Calculated properties

Formula	Space group	System	Theory	Remark	Mean electron effective mass [m_e]
CFN	Imm2	at 3 GPa	mTASK	-	0.90
β-tin monoselenide	-	-1% [001] uniaxial strain	mBJ	-	0.21
Li2NaTaSe2S2	Fmm2	-	r²SCAN+SOC	-	1.10
tetragonal platinum monosulfide	-	-	DFT-PBEsol	-	1.10
Na3AsSe3	R3c	-	DFT-PBEsol	-	0.91
monoclinic magnesium tungsten oxide	-	-0.5% [010] uniaxial strain	hybrid DFT (HSE06)	-	2.30
PS3F	Pc	(100) plane strained biaxially by +1.2%	HSE06+D3	-	1.59
Ba3ZnO4	Amm2	-	DFT (LDA)	-	0.42
Pb2NbIrO6	Fm-3m	-	BLYP	-	0.30
dolomite (CaMgC2O6)	-	+1.6% [11-20] uniaxial strain	TASK	-	2.93
chlorine azide	Cmc21	pressurized to 2 GPa	rev-vdW-DF2	-	1.28
C4H6O2	Fdd2	-	optPBE-vdW	-	1.63
Ge3Se2Te	P3m1	-	rev-vdW-DF2	-	0.37
Mg3BeN2O	P4/mmm	-	hybrid DFT (HSE06)	-	0.28
Na2Li2MgZnTe4	Cm	-	BLYP	-	0.17
C38H52N2Se2	P-1	-	r²SCAN+D4	-	1.86
C8H12S4	P-1	pressurized to 1.5 GPa	DFT (LDA)	doubtful	2.23
Hg2MgZn3S6	Pm	-	DFT-PBEsol	-	0.12
Pb2MgZnTe4	Pm	-	DFT-PBEsol	-	0.46
CaOF	C2/m	-	DFT (r2SCAN)	-	1.33
CdBe3S3Se	Amm2	-	DFT-PBEsol	-	0.38
orpiment (As2S3)	P21/c	-1.2% uniaxial strain along [001]	rev-vdW-DF2	-	1.67
Be8CoIrAl2	P-4m2	pressurized to 1.5 GPa	DFT-PBEsol	doubtful	0.38
ZrS3	P21/m	-0.75% uniaxial strain along [001]	GFN1-xTB (tight binding)	doubtful: it relaxed to a cell whose proportions differ from the given one's by over 8%	0.91